Calculated properties

| compound | symmetry | method | result |
|---|---|---|---|
| Pd4SrAs6 | C2/c | HSE06 hybrid DFT | calculated smallest direct band-gap energy E_g,dir 0.14 eV; calculated E_g (with SOC) 0.05 eV; calculated smallest same-k valence-to-conduction gap with SOC 0.15 eV |
| PdRb2I2Br2 | Pmm2 | r2SCAN+rVV10 | ΔE(VB1–VB2) 0.00 eV |
| VMn2Ni9 | P4/mmm | r2SCAN meta-GGA | orbital-resolved DOS at E_F for V 3d (eV⁻¹ per V atom) 0.80; orbital-resolved DOS at E_F for Mn 3d (eV⁻¹ per Mn atom) 0.19; orbital-resolved DOS at E_F for Ni 3d (eV⁻¹ per Ni atom) 0.49 |
| In2SiTe | I-42d | r2SCAN+rVV10 | average volume per atom 31.5 A^3/atom |
| Ga2In3Mg2 | P-1 | r2SCAN meta-GGA | interband contribution to ε_2 at 3 eV 12; interband contribution to ε_2 at 5 eV 2.1 |
| ScY2Ca3Se6 | C2/m | r2SCAN meta-GGA | yttrium 4d occupation number per atom 2.2; scandium 3d occupation number per atom 1.9; occupied Sc 3d band center relative to the Fermi level -2.93 eV; selenium 4p occupation number per atom 5.0; occupied Se 4p band center relative to the Fermi level -4.83 eV |
| Y6Ge2SbTe3 | C2/m | r2SCAN+rVV10 | orbital-resolved DOS at E_F for Te 5p (eV⁻¹ per Te atom) 0.044 |
| GaAu2La | P6_3/mmc | r2SCAN meta-GGA | interband contribution to ε_2 at 3 eV 9.8; interband contribution to ε_2 at 5 eV 7.3 |
| Sn2In3Ni5 | Cmcm | r2SCAN meta-GGA | ħω_p (intraband, unscreened) 4.44 eV; unscreened plasma energy (minimum over polarisation directions) 3.43 eV; first (lowest) plasmon energy 13.58 eV; percentage of solar radiation absorbed by an opaque slab 45 %; luminous transmittance T_lum for a 10 nm thin film 32 %; bandwidth of hyperbolic dispersion 0.00 eV |
| CuCeTlSe3 | Cmcm | r2SCAN+rVV10 shifted to the HSE06 gap | calculated E_onset − E_g 0.21 eV; direct-transition absorption onset at α = 10 × 10⁴ cm⁻¹ 1.89 eV; absorption coefficient at 589 nm from direct transitions 22 per μm; theoretical maximum power conversion efficiency of a 0.5 μm thick solar cell from direct absorption 26.5 % |
| LaPd2As2 | P4/nmm | r2SCAN meta-GGA | interband contribution to ε_2 at 0.5 eV 69; interband contribution to ε_2 at 0.75 eV 45; interband contribution to ε_2 at 1 eV 35; interband contribution to ε_2 at 1.25 eV 18; interband contribution to ε_2 at 1.5 eV 14; interband contribution to ε_2 at 2 eV 12 |
| Al4ZnNi2Ti | I4/mmm | r2SCAN meta-GGA | bulk modulus 134 GPa |
| FeAc3O6 | Cmc2_1 | r2SCAN+U | average Bader charge of Fe 1.72 e; average Bader charge of Ac 2.26 e; average Bader charge of O -1.42 e |
| NiPS4 | P-1 | r2SCAN+rVV10 shifted to the HSE06 gap | index of refraction at 589 nm for light polarized 34° from the c-axis 2.32; refractive index at 589 nm nearly normal to the bc plane 2.06; 589 nm refractive index along an indicatrix axis inclined at 46° to b 2.28 |
| Pd9Ti2Ge | P4/mmm | r2SCAN meta-GGA | titanium 3d occupation number per atom 2.6; occupied Ti 3d band center relative to the Fermi level -2.82 eV; palladium 4d occupation number per atom 9.3; occupied Pd 4d band center relative to the Fermi level -3.34 eV; germanium 4s occupation number per atom 1.5; occupied Ge 4s band center relative to the Fermi level -8.82 eV |
| AgNi4Y | F-43m | r2SCAN meta-GGA | principal EFG component V_zz at the Y site 0.00 ×10²¹ V/m²; principal EFG component V_zz at the Ni site -0.24 ×10²¹ V/m²; electric field gradient asymmetry η at the nickel nucleus 0.00; absolute value of the nuclear quadrupole coupling constant of nickel 0.937 MHz; highest Ni NQR frequency 0.468 MHz; principal EFG component V_zz at the Ag site 0.00 ×10²¹ V/m² |